A Si dangling bond (backed by three Si, a centre of the Pb family) near the interface of SiO2 on Si(001) (model 3) (0.9 Å into the Si from interface 1, total charge 0, reaction: Si• + H2 → Si-H + H) was studied in r2SCAN meta-GGA (remark: one path at one site in one model; the released atom ends up bonded, not free; only H's modes are counted; the same calculation in HSE06 missed its lab check), where its zero-point correction to the forward barrier (with hydrogen) equals -0.143 eV, its zero-point correction to the forward barrier (with deuterium) equals -0.101 eV, its zero-point correction to the reverse barrier (with hydrogen) equals -0.164 eV, its zero-point correction to the reverse barrier (with deuterium) equals -0.116 eV, its zero-point correction to the reaction energy (with hydrogen) equals 0.020 eV and its zero-point correction to the reaction energy (with deuterium) equals 0.014 eV.